Computed values

We ran hybrid DFT (HSE06) on the (010) surface of La2Co2Ge2N (space group C2/m) (7.9 Å thick layer) and found that its density of states N(E) averaged over approximately E_F ± 0.2 eV is 0.491 states/eV per atom.